DFT results

r²SCAN ΔSCF on r²SCAN+rVV10 geometries gives an N atom (in C8H24N4Ta; bonded to 2 C and Ta; accepting an H bond from O; one of 2 alike) of the adsorbed product of the step O-H* + Ta(NMe2)5 → O-Ta(NMe2)4* + HNMe2 on hydroxyl-terminated bixbyite In2O3(111) with 3.4 bridging OH groups per square nanometer (coverage 0.56 per nm²) (remark: its lab check passed, but had no case like this; the product may have lower forms) a core-level N 1s binding energy (from the vacuum level of the adsorbate-free surface, calibrated to one measured line) of 402.33 eV. HSE06 ΔSCF on r²SCAN+rVV10 geometries predicts that an N atom (in C6H19AlN3; bonded to 2 C and Al) of reacted Al(NMe2)3 (turned into C6H19AlN3 (with H from the slab, on O)) on dimerized Si(100) (2×1) fully covered by OH/H pairs, one per dimer, with the OH groups in line along one side of the row (coverage 0.85 per nm²) (remark: its lab check passed, but had no case like this; the surface is metastable, as it has a lower form; other products may be lower) has a core-level N 1s binding energy (from the vacuum level of the adsorbate-free surface, calibrated to one measured line) of 402.55 eV. PBEsol ΔSCF on HSE06 geometries predicts that an added N atom (bonded to 1 Ga at 1.91 Å, 2 Zn at 1.93 to 2.02 Å and 1 In at 2.09 Å; 2.2 Å into the amorphous InGaZnO4 from the interface) at an O vacancy with 2 N in place of 2 O beside it (charge 0; 1.3 Å into the amorphous InGaZnO4 from the interface) in a stack of amorphous SiO2 on amorphous InGaZnO4 (model 2) (remark: atoms' shifts narrowly missed their lab check; one small model of the interface; includes a wider rearrangement of the stack; atoms move off their sites) has a core-level N 1s binding energy (from the valence band maximum of amorphous InGaZnO4, calibrated to one measured line) of 395.72 eV. HSE06 ΔSCF on r²SCAN+rVV10 geometries predicts that a surface N atom (bonded to H and Si, and to Sb of the adsorbate; accepting an H bond from N, donating an H bond to N; level with the adsorbate-free surface's top heavy atom) beside the adsorbed product of the step N-H* + Sb(NMe2)3 → N-Sb(NMe2)2* + HNMe2 on Si3N4(0001) (β phase, NH2: 6.0 nm⁻², NH: 6.0 nm⁻²) (coverage 0.67 per nm²) (remark: its lab check passed, but had no case like this; the product may have lower forms; less sure, as electrons probably drifted into a level that the hole pulls down) has a core-level N 1s binding energy (from the vacuum level of the adsorbate-free surface, calibrated to one measured line) of 401.06 eV and a core-level N 1s binding-energy shift (relative to the substrate's own line) of 0.62 eV. r²SCAN ΔSCF on r²SCAN+rVV10 geometries predicts that a surface N atom (bonded to 5 Ti, and to Zr of the adsorbate; 0.1 Å above the adsorbate-free surface's top heavy atom) beside the adsorbed product of the step Zr(NEtMe)4 → Zr(NEtMe)3* + NEtMe* on TiN(100) (clean surface) (coverage 0.86 per nm²) (remark: its lab check passed, but had no case like this; the product may have lower forms) has a core-level N 1s binding energy (from the Fermi level, calibrated to one measured line) of 397.47 eV, a core-level N 1s binding-energy shift (relative to the substrate's own line) of 0.25 eV, an initial-state part of the N 1s shift (relative to the substrate's own line) of 0.24 eV and a final-state (screening) part of the N 1s shift (relative to the substrate's own line) of 0.01 eV. HSE06 ΔSCF on r²SCAN+rVV10 geometries gives an N atom (bonded to 2 C and Zr, and to Al of the surface) of intact adsorbed ZrCp(NMe2)3 on am-Al2O3 with a surface OH concentration of 7.2 per nm² (coverage 0.45 per nm²) (remark: its lab check passed, but had no case like this; one small patch, and a learned potential made the glass; the surface is metastable, as it has a lower form; at best metastable, as a reacted form is lower; a bond of the surface opens) a core-level N 1s binding energy (from the vacuum level of the adsorbate-free surface, calibrated to one measured line) of 403.68 eV. RPBE ΔSCF on r²SCAN+rVV10 geometries gives a surface N atom (bonded to 4 Ta, and to C of the adsorbate; 0.3 Å above the adsorbate-free surface's top heavy atom) beside intact adsorbed EtCOOH on TaN(100) (cubic, clean, distorted) (coverage 0.65 per nm²) (remark: its lab check passed, but had no case like this; the thin slab distorts; the surface is metastable, as it has a lower form; the slab is probably too thin, so it may be 0.4 eV off; at best metastable, as a reacted form is lower) a core-level N 1s binding energy (from the Fermi level, calibrated to one measured line) of 398.56 eV and a core-level N 1s binding-energy shift (relative to the substrate's own line) of 0.11 eV. HSE06 ΔSCF on r²SCAN+rVV10 geometries gives an N atom (bonded to 2 C and Hf, and to Hf of the surface) of intact adsorbed Hf(NMe2)4 on hydroxylated (-111) surface of monoclinic HfO2 (2.3 terminal OH/nm², 2.3 bridging OH/nm², 2.3 H2O/nm²) (coverage 0.76 per nm²) (remark: its lab check passed, but had no case like this; at best metastable, as a reacted form is lower; a bond of the surface opens) a core-level N 1s binding energy (from the vacuum level of the adsorbate-free surface, calibrated to one measured line) of 403.04 eV. RPBE ΔSCF on r²SCAN+rVV10 geometries gives an N atom (bonded to 2 C and Ta, and to Ir of the surface; one of 2 alike) of intact adsorbed Ta(NtBu)(NEt2)3 on uncovered (111) face of iridium (coverage 0.63 per nm²) (remark: its lab check passed, but had no case like this) a core-level N 1s binding energy (from the Fermi level, calibrated to one measured line) of 398.06 eV. PBEsol ΔSCF on r²SCAN+rVV10 geometries gives an N atom (bonded to 2 C and Zr) of intact adsorbed ZrCp(NMe2)3 on hydroxylated monoclinic ZrO2(-111), with 4.5 bridging OH per nm² (coverage 0.75 per nm²) (remark: its lab check passed, but had no case like this; partly dissociated, with a bond stretched by over 18%; a bond of the surface opens) a core-level N 1s binding energy (from the vacuum level of the adsorbate-free surface, calibrated to one measured line) of 402.12 eV. r²SCAN ΔSCF on r²SCAN+rVV10 geometries gives a surface N atom (bonded to 3 Ga, and to C of the adsorbate; 0.1 Å above the adsorbate-free surface's top heavy atom) beside intact adsorbed hexafluoroacetylacetone (enol) on GaN(10-10) (clean surface) (coverage 1.01 per nm²) (remark: its lab check passed, but had no case like this; at best metastable, as a reacted form is lower) a core-level N 1s binding energy (from the vacuum level of the adsorbate-free surface, calibrated to one measured line) of 402.52 eV, a core-level N 1s binding-energy shift (relative to the substrate's own line) of 0.73 eV, an initial-state part of the N 1s shift (relative to the substrate's own line) of 0.42 eV and a final-state (screening) part of the N 1s shift (relative to the substrate's own line) of 0.31 eV. r²SCAN ΔSCF on r²SCAN+rVV10 geometries predicts that an N atom (in C8H21N2Si; bonded to H, C and Si; donating an H bond to O) of reacted SiH2(NHtBu)2 (split into C8H21N2Si (on Cu and O) and OH (with O from the slab, with no bond to the surface)) on Cu2O(111) (clean surface) (coverage 0.81 per nm²) (remark: its lab check passed, but had no case like this; another termination may be more stable; the surface is metastable, as it has a lower form; includes a rearrangement of the slab; other products may be lower) has a core-level N 1s binding energy (from the vacuum level of the adsorbate-free surface, calibrated to one measured line) of 403.57 eV. r²SCAN ΔSCF on r²SCAN+rVV10 geometries gives an N atom (in C8H20N2Si; bonded to 2 C and Si) of reacted SiH2(NEt2)2 (split into C8H20N2Si (on O and Ru) and 2 × H (on Ru)) on Ru(0001) surface with a 1/4 ML p(2×2) oxygen adlayer in hcp hollow sites (coverage 0.57 per nm²) (remark: its lab check passed, but had no case like this; other products may be lower) a core-level N 1s binding energy (from the Fermi level, calibrated to one measured line) of 397.81 eV. PBEsol ΔSCF on r²SCAN+rVV10 geometries predicts that an N atom (in C6H17N3Zr; bonded to 2 C and Zr; one of 2 alike) of the adsorbed product of the step O-Zr(NMe2)3* + O → O-Zr(NMe2)2(NMeCH2)* + OH (earlier: Zr(NMe2)4 binds at O-H and loses NMe2 as HNMe2) on low-cristobalite SiO2 (101) facet terminated by single silanols at 4.9/nm² (coverage 0.61 per nm²) (remark: its lab check passed, but had no case like this; the product may have lower forms) has a core-level N 1s binding energy (from the vacuum level of the adsorbate-free surface, calibrated to one measured line) of 402.88 eV. r²SCAN ΔSCF on r²SCAN+rVV10 geometries predicts that an N atom (in C6H14N; bonded to 2 C, and to 2 W of the surface) of the adsorbed product of the step SiH3(NiPr2) → SiH3* + NiPr2* on uncovered (110) face of tungsten (coverage 0.88 per nm²) (remark: its lab check passed, but had no case like this; the product may have lower forms) has a core-level N 1s binding energy (from the Fermi level, calibrated to one measured line) of 398.31 eV. PBEsol ΔSCF on r²SCAN+rVV10 geometries gives an N atom (in NH2; bonded to 2 H, and to Si of the surface) of reacted NH (turned into NH2 (with H from the slab, on Si)) on Si0.5Ge0.5(100)-(2×1) slab whose dimer atoms each carry one H (coverage 0.82 per nm²) (remark: one random arrangement of the alloy; other products may be lower) a core-level N 1s binding energy (from the vacuum level of the adsorbate-free surface, calibrated to one measured line) of 403.06 eV. r²SCAN ΔSCF on r²SCAN+rVV10 geometries predicts that an N atom (bonded to 2 H and C, and to Si of the surface) of intact adsorbed aniline on bare 4H-SiC(11-20) (coverage 0.93 per nm²) has a core-level N 1s binding energy (from the vacuum level of the adsorbate-free surface, calibrated to one measured line) of 405.72 eV. PBEsol ΔSCF on HSE06 geometries gives an N atom (bonded to 3 Si at 1.71 to 1.89 Å; 2.4 Å from the defect's centre; 1.1 Å into the amorphous SiO2 from the interface at the Si face (0001) of 4H-SiC) at interstitial H (charge -1; 2.1 Å into the amorphous SiO2 from the interface at the Si face (0001) of 4H-SiC) in a stack of nitrided SiO2 on the polar faces of 4H-SiC (remark: atoms' shifts narrowly missed their lab check; one small model of the interface) a core-level N 1s binding energy (from the valence band maximum of 4H-SiC, calibrated to one measured line) of 395.19 eV. r²SCAN ΔSCF on r²SCAN+rVV10 geometries predicts that an N atom (in C8H19N2Ta; bonded to 2 C and Ta) of the adsorbed product of the step O-H* + O-Ta(NtBu)(NEt2)2* → (O)2Ta(NtBu)(NEt2)* + HNEt2 (earlier: Ta(NtBu)(NEt2)3 binds at O-H and loses NEt2 as HNEt2) on am-InGaZnO4 with a surface OH concentration of 6.9 per nm² (coverage 0.86 per nm²) (remark: its lab check passed, but had no case like this; one small patch, and a learned potential made the glass; the surface is metastable, as it has a lower form; the product may have lower forms) has a core-level N 1s binding energy (from the vacuum level of the adsorbate-free surface, calibrated to one measured line) of 402.07 eV. HSE06 ΔSCF on r²SCAN+rVV10 geometries predicts that an N atom (in C4H12N2Sn; bonded to 2 C and Sn; accepting an H bond from O) of the adsorbed product of the step O-H* + O-Sn(NMe2)3* → (O)2Sn(NMe2)2* + HNMe2 (earlier: Sn(NMe2)4 binds at O-H and loses NMe2 as HNMe2) on hydroxylated rutile SnO2(110), with 4.7 terminal OH and 4.7 bridging OH per nm² (coverage 0.78 per nm²) (remark: its lab check passed, but had no case like this; the product may have lower forms) has a core-level N 1s binding energy (from the vacuum level of the adsorbate-free surface, calibrated to one measured line) of 404.32 eV. r²SCAN ΔSCF on r²SCAN+rVV10 geometries predicts that an N atom (in C6H18N3Zr; bonded to 2 C and Zr, and to Zn of the surface; one of 2 alike) of the adsorbed product of the step Zr(NMe2)4 → Zr(NMe2)3* + NMe2* on clean wurtzite ZnO(10-10) (coverage 0.75 per nm²) (remark: its lab check passed, but had no case like this; the product may have lower forms) has a core-level N 1s binding energy (from the vacuum level of the adsorbate-free surface, calibrated to one measured line) of 403.73 eV. RPBE ΔSCF on r²SCAN+rVV10 geometries gives an N atom (in C2H6N; bonded to 2 C, and to 2 Ta of the surface) of the adsorbed product of the step Ti(NMe2)4 → Ti(NMe2)3* + NMe2* on uncovered (110) face of tantalum (coverage 0.81 per nm²) (remark: its lab check passed, but had no case like this; the product may have lower forms) a core-level N 1s binding energy (from the Fermi level, calibrated to one measured line) of 398.59 eV. PBEsol ΔSCF on r²SCAN+rVV10 geometries predicts that an N atom (in C2H6N; bonded to 2 C, and to 2 Cu of the surface) of the adsorbed product of the step Ti(NMe2)4 → Ti(NMe2)3* + NMe2* on bare Cu(100) (coverage 0.99 per nm²) (remark: its lab check passed, but had no case like this; the product may have lower forms) has a core-level N 1s binding energy (from the Fermi level, calibrated to one measured line) of 398.02 eV. PBEsol ΔSCF on r²SCAN+rVV10 geometries gives a surface N atom (bonded to Al, and to C of the adsorbate; 0.2 Å below the adsorbate-free surface's top heavy atom) beside reacted CF2 (split into C (on Al and N) and 2 × F (on Al)) on (0001) surface of AlN with three fluorine atoms for every four outermost aluminum atoms (coverage 1.00 per nm²) (remark: its lab check passed, but had no case like this; the slab has an unscreened polarization field; the slab's own field lowers the top's lines by roughly 0.55 eV against the substrate's; other products may be lower) a core-level N 1s binding energy (from the vacuum level of the adsorbate-free surface, calibrated to one measured line) of 406.12 eV and a core-level N 1s binding-energy shift (relative to the substrate's own line) of 2.65 eV. HSE06 ΔSCF on r²SCAN+rVV10 geometries predicts that an N atom (in C9H17N2Zr; bonded to 2 C and Zr; accepting an H bond from O; one of 2 alike) of the adsorbed product of the step O-H* + ZrCp(NMe2)3 → O-Zr(C5H5)(NMe2)2* + HNMe2 on dimerized Ge(100) (2×1) fully covered by OH/H pairs, one per dimer, with the OH groups in line along one side of the row (coverage 0.78 per nm²) (remark: its lab check passed, but had no case like this; the product may have lower forms) has a core-level N 1s binding energy (from the vacuum level of the adsorbate-free surface, calibrated to one measured line) of 402.37 eV. PBEsol ΔSCF on HSE06 geometries gives an added N atom (bonded to 2 Ga at 1.90 Å, 1 Al at 1.90 Å and 1 Zn at 2.06 Å; 0.9 Å into the amorphous InGaZn4O7 from the interface) at an O vacancy with added N (charge -1; 0.9 Å into the amorphous InGaZn4O7 from the interface) in a stack of amorphous Al2O3 on amorphous InGaZn4O7 (remark: atoms' shifts narrowly missed their lab check; one small model of the interface) a core-level N 1s binding energy (from the valence band maximum of amorphous InGaZn4O7, calibrated to one measured line) of 395.21 eV. r²SCAN ΔSCF on r²SCAN+rVV10 geometries predicts that an N atom (bonded to P and 3 In of the surface) of reacted NF3 (split into N (on In and P), 2 × F (on P) and F (on In)) on InP(110) (clean surface) (coverage 0.68 per nm²) (remark: its lab check passed, but had no case like this; other products may be lower) has a core-level N 1s binding energy (from the vacuum level of the adsorbate-free surface, calibrated to one measured line) of 402.07 eV.